## Ca3Pd15Bi2 (P-6m2)
r²SCAN results
magnetization M: 0.00 μB/atom

## Ta2Co5Ni (Amm2)
r²SCAN results
magnetization M: 0.36 μB/atom

## rhombohedral Ta8Os3Ir5Be3Al3Sn5 (R3m)
r²SCAN results
magnetization M: 0.00 μB/atom

## hexagonal LaFe3Pt2 (P6/mmm)
r²SCAN results
magnetization M: 0.00 μB/atom

## triclinic NiFeTi2O6 (P-1)
r2SCAN+U results
magnetization M: 0.00 μB/atom

## rhombohedral magnesium carbodiimide (R-3m)
r2SCAN0 results
magnetization M: 0.00 μB/atom

## tetragonal ordered BeGe0.4Si0.6N2 (I-4)
r²SCAN results
magnetization M: 0.00 μB/atom

## CsNi12CuZn9As2 (P4/mmm)
r²SCAN results
remark: the magnetic order is undecided
magnetization M: 0.02 μB/atom

## tetragonal BaPa2P4 (I-42d)
GGA-PBEsol results
magnetization M: 0.00 μB/atom

## G-phase Ta6Ni16Ge7
r²SCAN results
magnetization M: 0.00 μB/atom

## orthorhombic CsZnAlF6 (Imma)
r2SCAN+rVV10 results
magnetization M: 0.00 μB/atom

## CsLa2Te3 (P-3m1)
r²SCAN results
magnetization M: 0.00 μB/atom

## hexagonal zirconium(II) chloride (P63/mmc)
HSE06+D3 results
magnetization M: 0.00 μB/atom

## cubic Sc12Co6Pb (Im-3)
r²SCAN results
magnetization M: 0.02 μB/atom

## La5AsSe4 (I4/mmm)
r2SCAN+rVV10 results
magnetization M: 0.00 μB/atom

## orthorhombic Ca9In10Si12O48 (F222)
r²SCAN results
magnetization M: 0.00 μB/atom

## triclinic Bi2O2(SO3) (P1)
r²SCAN results
magnetization M: 0.00 μB/atom

## La2AlVO6 (C2/m)
HSE results
magnetization M: 0.00 μB/atom

## triclinic Li2Mo3Se3S (P1)
r2SCAN+rVV10 results
magnetization M: 0.00 μB/atom

## rhombohedral LiY2SbO6 (R3)
r²SCAN results
magnetization M: 0.00 μB/atom

## Zn3BeTe4 (R3m)
r2SCAN+rVV10 results
magnetization M: 0.00 μB/atom

## monoclinic Tl4ScIn3S8 (Cc)
r2SCAN+rVV10 results
magnetization M: 0.00 μB/atom

## ilmenite NaBiO3 (R-3)
r2SCAN+rVV10 results
magnetization M: 0.00 μB/atom

## cubic Ag4Ru4O13 (F-43m)
r²SCAN results
magnetization M: 0.19 μB/atom

## rhombohedral magnesium hafnate (R3c)
r2SCAN+U results
magnetization M: 0.00 μB/atom

## RbInGa2F8 (Pmmn)
r2SCAN+rVV10 results
magnetization M: 0.00 μB/atom

## KLi2NbSi4O12 (C2)
r²SCAN results
magnetization M: 0.00 μB/atom

## tetragonal CrNiPt2 (P4/mmm)
r²SCAN results
magnetization M: 0.97 μB/atom

## Cs3Ga3C16 (P6/mmm)
r2SCAN+rVV10 results
magnetization M: 0.00 μB/atom

## Ti6Ta3Pb4C6Sb2 (C2/m)
r²SCAN results
magnetization M: 0.00 μB/atom

## ZrGeSb (P4/nmm)
GGA-PBEsol results
magnetization M: 0.00 μB/atom

## monoclinic PbHg6Al8Te20 (C2)
r2SCAN+rVV10 results
magnetization M: 0.00 μB/atom